Simulation summary

Compound, Symmetry, Functional, Formation energy per atom [eV per atom]
Pb₂Be₂MgS₅, C2/m, DFT-PBE, -0.67